Relaxed structures from a DFT study of the aqueous cleavage of the Si-N bond of SiF3-NHSiH3 (a cluster model of silicon nitride) by OH⁻; 4 further explicit waters

They can include metastable forms and fragments. Learned potentials proposed many of the starting structures.

The reactants' complex (3 F, 13 H, 1 N, 5 O and 2 Si atoms, charge -1, singlet), relaxed in B3LYP-D4 in a continuum of water:
24
pbc="F F F"
F -2.425 -1.539 -0.032
Si -0.948 -2.045 -0.449
F -0.389 -2.573 0.976
F -1.262 -3.427 -1.223
N -0.017 -0.957 -1.198
Si 0.708 -0.831 -2.721
O 0.269 -0.329 2.915
O -1.792 1.213 1.969
O 1.893 0.05 0.654
O 1.56 2.658 -0.058
O -1.005 1.629 -0.601
H 1.417 -0.052 1.51
H 0.056 0.202 -3.581
H 2.138 -0.417 -2.609
H 0.698 -2.098 -3.512
H 0.032 -1.243 2.694
H -2.632 0.73 1.944
H -1.558 1.373 1.015
H 1.763 1.737 0.256
H 1.257 -0.336 -0.004
H -0.502 0.207 2.6
H 1.601 3.211 0.737
H -0.692 0.713 -0.832
H -0.169 2.124 -0.449

The products' complex (3 F, 13 H, 1 N, 5 O and 2 Si atoms, charge -1, singlet), relaxed in B3LYP-D4 in a continuum of water:
24
pbc="F F F"
F -2.164 -3.109 -1.357
Si -1.057 -1.954 -0.964
F -0.176 -2.355 -2.358
F -1.97 -1.62 0.452
N 0.485 1.732 0.993
Si 0.824 0.866 2.467
O -1.275 -0.409 -1.546
O 1.017 0.832 -2.399
O 0.273 -2.386 -0.033
O -2.16 1.597 0.09
O 2.519 -0.749 -0.602
H 0.703 2.731 1.015
H 0.111 1.565 3.564
H 0.304 -0.514 2.326
H 2.267 0.787 2.822
H -1.711 0.231 -0.931
H 0.154 0.425 -2.136
H 0.931 1.771 -2.177
H 0.909 1.337 0.149
H 0.118 -2.281 0.917
H -2.74 1.329 0.818
H -1.252 1.679 0.499
H 1.798 -1.372 -0.374
H 2.092 -0.132 -1.236

An intermediate (3 F, 13 H, 1 N, 5 O and 2 Si atoms, charge -1, singlet), relaxed in B3LYP-D4 in a continuum of water:
24
pbc="F F F"
F -2.78 -1.953 -0.442
Si -1.274 -1.286 -0.325
F -0.603 -2.734 -0.934
F -2.001 0.151 0.305
N -0.364 -1.437 1.156
Si -0.706 -0.597 2.637
O 2.154 -0.074 0.324
O 1.884 -0.818 -2.349
O -0.727 -0.475 -1.679
O 1.07 2.446 0.339
O -0.678 2.262 -1.763
H 0.128 -2.323 1.268
H -2.119 -0.706 3.083
H 0.147 -1.216 3.687
H -0.357 0.843 2.561
H 1.357 -0.56 0.632
H 2.208 -0.309 -0.632
H 2.11 -0.13 -2.992
H -0.075 2.397 -0.988
H 0.908 -0.723 -2.202
H 1.494 1.549 0.345
H 0.56 2.476 1.164
H -0.832 0.508 -1.674
H -1.503 2.707 -1.52

An intermediate (3 F, 13 H, 1 N, 5 O and 2 Si atoms, charge -1, singlet), relaxed in B3LYP-D4 in a continuum of water:
24
pbc="F F F"
F 1.325 -2.394 -0.633
Si 0.198 -1.543 -1.474
F 0.702 -0.795 -2.853
F -0.173 -2.923 -2.365
N 0.903 0.035 -0.533
Si 2.536 0.635 -0.971
O 0.969 -0.597 2.306
O -0.905 2.352 -0.791
O -1.306 -1.359 -0.908
O -2.257 0.531 0.453
O -1.46 0.442 2.902
H 0.882 -0.18 0.486
H 3.399 -0.512 -1.319
H 3.09 1.354 0.197
H 2.386 1.555 -2.116
H 0.912 -1.562 2.375
H -1.232 2.417 -1.7
H -1.533 1.701 -0.325
H 0.246 0.829 -0.664
H -1.667 -0.562 -0.331
H -3.218 0.536 0.339
H -1.838 0.474 1.95
H 0.075 -0.266 2.589
H -2.034 -0.168 3.388

An intermediate (3 F, 13 H, 1 N, 5 O and 2 Si atoms, charge -1, singlet), relaxed in B3LYP-D4 in a continuum of water:
24
pbc="F F F"
F 0.563 -2.175 -1.89
Si 1.302 -1.022 -0.978
F 2.202 -2.201 -0.178
F 2.662 -0.399 -1.651
N 0.338 0.286 -2.29
Si -1.415 0.008 -2.547
O 0.59 -0.339 0.264
O -0.841 1.158 3.192
O 1.686 0.014 2.636
O -0.896 1.81 0.439
O -1.406 -1.427 1.736
H 0.515 1.225 -1.919
H -2.075 1.3 -2.84
H -1.999 -0.603 -1.339
H -1.533 -0.899 -3.708
H 0.831 0.255 -3.19
H -0.955 1.511 2.281
H 0.062 0.77 3.158
H 1.331 -0.185 1.717
H 1.818 -0.852 3.048
H -0.343 2.574 0.219
H -0.297 1.009 0.321
H -0.678 -1.116 1.137
H -1.463 -0.701 2.383

An intermediate (3 F, 13 H, 1 N, 5 O and 2 Si atoms, charge -1, singlet), relaxed in B3LYP-D4 in a continuum of water:
24
pbc="F F F"
F -0.025 2.05 0.127
Si 0.87 0.842 -0.556
F 2.017 0.985 0.679
F -0.351 0.608 -1.723
N 2.025 1.138 -1.786
Si 1.768 1.176 -3.498
O -2.128 1.415 2.114
O 0.614 -1.3 2.495
O 0.461 -0.71 0.079
O -1.903 -1.231 2.395
O -1.8 -1.764 -0.069
H 2.976 1.325 -1.473
H 0.792 2.215 -3.917
H 1.305 -0.124 -4.046
H 3.078 1.498 -4.122
H -1.438 1.625 1.464
H -0.429 -1.344 2.569
H 0.938 -2.202 2.635
H -2.452 -1.222 -0.539
H 0.663 -0.951 1.09
H -2.465 -1.724 3.009
H -1.963 -1.596 0.95
H -2.067 0.423 2.246
H -0.485 -1.132 -0.124
